DFT results

We ran RPBE on t-HfO$_{2}$ (remark: doubtful: it includes the strain energy of another functional's geometry) and found that its ΔE relative to Pca21 is 26.86 meV/atom. When tetragonal ZrO$_{2}$ is calculated with LDA (remark: doubtful: it includes the strain energy of another functional's geometry), the ΔE relative to Pca21 is 3.78 meV/atom.